First-principles data

| Compound | Symmetry | Method | E_mix (ref. Ti5Mn4Fe and Ti5Mn4Ru, both P4/mmm) [meV/atom] | Poisson's ratio (Voigt–Reuss–Hill average) | Aggregate compressional wave velocity VP [km s⁻¹] | Aggregate shear-wave velocity VS [km s⁻¹] | Debye temperature from elastic constants [K] |
|---|---|---|---|---|---|---|---|
| FeMn8RuTi10 | I4/mmm | GGA-PBEsol | 1.606 | 0.306 | 6.080 | 3.214 | 456.2 |